First-principles data

r2SCAN meta-GGA predicts that a neutral Nb monovacancy (V_Nb) in NbFeGe (niobium iron germanide) in Amm2, No. 38 (under Nb-rich growth conditions, 2a site at x = 0, y = 0, z = 0) has a unrelaxed formation energy of 2.39 eV and a change of net moment of 0.8 μB.
HSE06 hybrid DFT predicts that Cr on Zn's site in zinc-blende ZnSe in F-43m has a transition level above valence band (+1/0) of 0.52 eV, a transition level below conduction band (+1/0) of 1.89 eV, a transition level above valence band (0/-1) of 2.15 eV and a transition level below conduction band (0/-1) of 0.26 eV. As measured, ZnSe (F-43m) has a defect level above the valence band of 0.46 eV (for Cr, donor (0/+), substitutional on cation site), a defect level above the valence band of 0.44 eV (for Cr, single donor (0/+)), a defect level above the valence band of 2.1 eV (for Cr, acceptor (-/0), substitutional on cation site) and a defect level above the valence band of 2.24 eV (for Cr, single acceptor (0/-), optical value).
r²SCAN+U gives NiSnO3 (nickel tin oxide) in R3c, No. 161 an energy above hull of 22 meV/atom, a density of 6.79 g/cm³ and a formation energy with spin-orbit coupling of -1.647 eV/atom.
r2SCAN meta-GGA predicts that the (101) surface of CoPt4 in I4/mmm (ending in Pt over Pt and Pt) has a work function of 5.2 eV.
HSE06 hybrid DFT gives a (01-12)-oriented B6P surface in R-3m, No. 166 (B-terminated, with 2 B beneath, from the bulk band edges) an electron affinity of 3.2 eV.
HSE06 hybrid DFT gives a (112)-oriented Ba2Ca2BiSbS surface in I4mm, No. 107 (terminated by a half layer of S, with Bi beneath, from the bulk band edges) an ionization potential of 4.2 eV.
r²SCAN with HSE06 band edges gives Zn2Ti3O8 in P4332 a p type limit above valence band of 2.24 eV and a n type limit below conduction band of 0.06 eV.
r²SCAN+rVV10 predicts that a (116)-oriented CuIn2AsTe2 surface in I-4m2, No. 119 (Te-terminated, with CuIn2As beneath) has a surface energy of 0.5 J/m².
r²SCAN with HSE06 band edges predicts that substitutional La on the Ca site (La_Ca) in CaBi2HfO6 (calcium bismuth hafnium oxide) in R3, No. 146 has an emission width at 300 K (hole capture at charge -1) of 0.55 eV.
HSE06 hybrid DFT gives Ti on Ta's site in Sr3Ta6Si4O26 in P-62m a transition level above valence band (-1/-2) of 4.62 eV and a transition level below conduction band (-1/-2) of 0.09 eV.
r2SCAN meta-GGA gives the (100) facet of scottyite (BaCu2Si2O7) (O-terminated, with a half layer of Ba2Si4, 2 O and 2 O beneath) a surface energy of 0.8 J/m².
HSE06 hybrid DFT predicts that the (110) surface of La3MoO7 in Cmcm (ending in half a plane of O over 2 O and La, from the bulk band edges) has an electron affinity of 3.2 eV.
r2SCAN meta-GGA predicts that the (111) facet of ceria (CeO2) (O-terminated, with Ce beneath) has a tensile surface stress averaged over directions of 3.6 N/m.
HSE06 hybrid DFT gives Zr on Hf's site next to interstitial Li in monoclinic HfO2 in P21/c (remark: some electrons of Zr_Hf–Li_i(0) may be the host's own; some electrons of Zr_Hf–Li_i(-1) may be the host's own) a transition level above valence band (0/-1) of 5.37 eV and a transition level below conduction band (0/-1) of 0.32 eV.
r2SCAN meta-GGA gives a (0001)-oriented EuGe2-type CaSi2 surface (Si-terminated, with Si beneath) a work function of 4.6 eV.
r2SCAN meta-GGA predicts that Ag on Zn's site next to a vacancy of Zn in zinc-blende ZnS in F-43m (remark: the host may rearrange around Ag_Zn–v_Zn(0); Ag_Zn–v_Zn can rearrange into a lower defect) has a transition level above valence band (0/-1) of 0.34 eV.